First-principles data

Calculations on a Zn atom (bonded to 4 O; 3.95 Å from the defect) at an O vacancy with one H 4.3 Å away (charge +1; as H on metal; the missing O was bonded to 2 In and 1 Ga; the metals nearest to the vacant site are Ga at 1.9 Å, In at 2.4 Å, In at 2.9 Å, Zn at 3.3 Å and Zn at 4.0 Å) in low-density amorphous InGaZnO4 (4.75 g/cm³) with r2SCAN (remark: not checked against measurements; a learned potential made the glass; without the cell's charged background, about 0.2 eV higher per unit of positive charge; with the core hole its sign may differ) yield an initial-state Zn 1s binding energy relative to the average for zinc in the defect-free film of -0.04 eV and a Zn 1s binding energy shift in the initial-state approximation, relative to the same atom without the defect of 0.04 eV.